With r2SCAN on HSE06 geometries, we obtain for Mg on Si's site next to Mg on Si's site in 4H-SiC (P63mc) (4H polytype, charge -1, spin 3/2, on the hexagonal site of Si and the quasi-cubic site of Si, about C1 symmetry, nucleus: C with 3 Si at 1.82 to 1.84 Å and 1 Mg at 2.10 Å, 3.21 Å from the atom with the most spin) a net spin within the atom's Voronoi cell of 0.183 electrons.
Calculations on the point defect Hg<sub>C</sub> in diamond (C) (charge -1, spin 1/2, about C3v symmetry, nucleus: C with 4 C at 1.54 to 1.57 Å, 4.7 Å from the atom with the most spin, mean of 3 alike) with r2SCAN on HSE06 geometries yield a net spin within the atom's Voronoi cell of 0.007 electrons.
With r2SCAN on HSE06 geometries, we obtain for La<sub>Hf</sub>-v<sub>O</sub> in ferroelectric orthorhombic HfO<sub>2</sub> (charge 0, spin 1/2, on the O site with 3 Hf at a mean 2.10 Å, about C1 symmetry, nucleus: Hf with 6 O at 2.04 to 2.20 Å, with the most spin) (remark: the electron may be partly the host's own) a net spin within the atom's Voronoi cell of 0.266 electrons.
With HSE06 hybrid DFT, we obtain for Al<sub>Ga</sub>-Ti<sub>Ga</sub> in monoclinic Ga<sub>2</sub>O<sub>3</sub> (charge 0, spin 1/2, on the Ga site with 6 O at a mean 2.00 Å and the Ga site with 6 O at a mean 2.00 Å, about C1 symmetry, nucleus: Ti with 6 O at 1.96 to 2.15 Å, part of the defect and with the most spin) a net spin within the atom's Voronoi cell of 0.904 electrons, a spin-up minus spin-down s occupation in the atom's PAW sphere of 0.007 electrons, a site-projected net spin of p character (PAW sphere) of 0.007 electrons and a d-projected spin magnetization within the atom's PAW sphere of 0.871 electrons.
With DD-PBE0 on HSE06 geometries, we obtain for B on Si's site next to interstitial Na in α-quartz SiO2 (P3221) (charge +1, spin 1/2, about C1 symmetry, nucleus: Si with 4 O at 1.61 to 1.62 Å, 3.82 Å from the atom with the most spin) (remark: not fully relaxed) a net spin within the atom's Voronoi cell of 0.001 electrons.
With DD-PBE0 on HSE06 geometries, we obtain for Ru on Sn's site in rutile SnO2 (P42/mnm) (charge 0, spin 1, about D2h symmetry, nucleus: Sn with 6 O at 2.05 to 2.10 Å, 3.7 Å from the atom with the most spin, mean of 4 alike) a net spin within the atom's Voronoi cell of 0.003 electrons.
Calculations on Be<sub>Ga</sub>-Mg<sub>Ga</sub> in wurtzite GaN (No. 186) (charge -1, spin 1/2, about C1 symmetry, nucleus: Ga with 4 N at 1.94 to 1.96 Å, 3.44 Å from the atom with the most spin) with PBEsol on HSE06 geometries yield a net spin within the atom's Voronoi cell of -0.001 electrons.
Calculations on La<sub>Hf</sub>-W<sub>Hf</sub> in HfZrO<sub>4</sub> (No. 7) (polar orthorhombic phase, Hf and Zr in alternate (001) planes, charge -2, spin 3/2, about C1 symmetry, nucleus: La with 8 O at 2.23 to 3.00 Å, part of the defect, 3.44 Å from the atom with the most spin) with PBEsol on HSE06 geometries yield a net spin within the atom's Voronoi cell of 0.012 electrons.
With r2SCAN on HSE06 geometries, we obtain for Zr<sub>Y</sub>-Zr<sub>Y</sub> in cubic Y<sub>2</sub>O<sub>3</sub> (charge -1, spin 1/2, on the Y site with 6 O at a mean 2.28 Å and the Y site with 6 O at a mean 2.28 Å, about C1 symmetry, nucleus: Zr with 6 O at 2.10 to 2.81 Å, part of the defect, 3.49 Å from the atom with the most spin) a net spin within the atom's Voronoi cell of 0.006 electrons.
Calculations on Zr<sub>Al</sub>-v<sub>Al</sub> in wurtzite AlN (No. 186) (charge 0, spin 1, about Cs symmetry, nucleus: Al with 4 N at 1.87 to 1.89 Å, 1.87 Å from the atom with the most spin, mean of 2 alike, the lower in isotropic coupling's size of 2 such) with PBEsol on HSE06 geometries yield a net spin within the atom's Voronoi cell of 0.002 electrons.
With HSE06 hybrid DFT, we obtain for the point defect Cu<sub>Ge</sub> in diamond-cubic Ge (No. 227) (at the measured lattice, charge -2, spin 1/2, about Cs symmetry, nucleus: Ge with 4 Ge at 2.45 Å, 4.09 Å from the atom with the most spin, mean of 3 alike) (remark: probably depends on the cell's size; sensitive to the k-mesh) a net spin within the atom's Voronoi cell of 0.019 electrons, a spin-up minus spin-down s occupation in the atom's PAW sphere of 0.002 electrons and a site-projected net spin of p character (PAW sphere) of 0.011 electrons.
With r2SCAN on HSE06 geometries, we obtain for O<sub>P</sub>-v<sub>Ga</sub> in zinc-blende GaP (charge 0, spin 1, about C3v symmetry, nucleus: P with 4 Ga at 2.36 to 2.37 Å, 3.91 Å from the atom with the most spin, mean of 3 alike) a net spin within the atom's Voronoi cell of 0.034 electrons.
With DD-PBE0 on HSE06 geometries, we obtain for Co on Ti's site in rutile TiO2 (P42/mnm) (charge +2, spin 3/2, about Cs symmetry, nucleus: Co with 6 O at 1.81 to 1.91 Å, part of the defect, 1.83 Å from the atom with the most spin) (remark: a lower, rearranged state exists) a net spin within the atom's Voronoi cell of 0.624 electrons.
Calculations on the point defect Fe<sub>Hf</sub> in hafnon (HfSiO<sub>4</sub>) (charge +1, spin 7/2, about C1 symmetry, nucleus: Hf with 8 O at 2.06 to 2.30 Å, 3.84 Å from the atom with the most spin) with HSE06 hybrid DFT yield a net spin within the atom's Voronoi cell of -0.011 electrons, a site-projected net spin of p character (PAW sphere) of -0.001 electrons and a d-projected spin magnetization within the atom's PAW sphere of -0.011 electrons.
With HSE06 hybrid DFT, we obtain for C<sub>Al</sub>-La<sub>Al</sub> in corundum (Al<sub>2</sub>O<sub>3</sub>) (charge -2, spin 1/2, about C1 symmetry, nucleus: La with 10 O at 2.13 to 3.09 Å and 1 C at 2.78 Å, part of the defect, 2.78 Å from the atom with the most spin) a net spin within the atom's Voronoi cell of 0.007 electrons, a d-projected spin magnetization within the atom's PAW sphere of 0.002 electrons and a f-electron spin density integrated over the atomic PAW sphere of 0.003 electrons.
Calculations on the point defect Hg<sub>Mg</sub> in periclase (MgO) (charge +1, spin 1/2, about D4h symmetry, nucleus: Hg with 6 O at 2.17 to 2.29 Å, part of the defect and with the most spin) with HSE06 hybrid DFT yield a net spin within the atom's Voronoi cell of 0.233 electrons, a spin-up minus spin-down s occupation in the atom's PAW sphere of -0.028 electrons, a site-projected net spin of p character (PAW sphere) of -0.024 electrons and a d-projected spin magnetization within the atom's PAW sphere of 0.267 electrons.